[PET-MAD, on structures that it relaxed and DFT didn't] ZnBe₄Ni₅ [P4/mmm], (001) surface plane (remark: on (001), next to Ni and Zn): H₂ dissociation final-state energy E_FS (adjacent fragments, ML potential energies and geometries) = -0.26 eV